RPBE on rescaled r2SCAN geometries gives a freestanding NW (wire axis ∥ [111], D = 0.79 nm) of TiN (space group No. 225) (38 atoms per unit cell, composition Ti19N19, T = 300 K, transport along the wire axis) (remark: not checked against measurements; very sensitive to the Fermi level; the k-mesh may miscount a channel) a Sharvin conductance of 1.38 G₀, a ballistic electrical conductance divided by cross-section area of 0.213 ×10¹⁵ S/m², a conductance per unit cross section relative to bulk in the ballistic limit of 0.165, a conductivity normalised by its bulk value at the same constant τ of 0.0314 and a G↑/(G↑ + G↓) in the ballistic limit (↑ = majority spin) of 97 %.
PBEsol + non-self-consistent spin-orbit coupling on rescaled r2SCAN geometries gives a freestanding NW (wire axis ∥ [100], D = 1.32 nm) of Au (space group No. 225) (longitudinal transport at 300 K, 32 atoms per period) (remark: not checked against measurements) a conductance in the ballistic limit (Fermi energy shifted by -0.2 eV) of 9.76 G₀, a conductance in the ballistic limit (Fermi energy shifted by -0.1 eV) of 10.8 G₀, a conductance in the ballistic limit (Fermi energy shifted by +0.1 eV) of 12.7 G₀ and a conductance in the ballistic limit (Fermi energy shifted by +0.2 eV) of 10.3 G₀.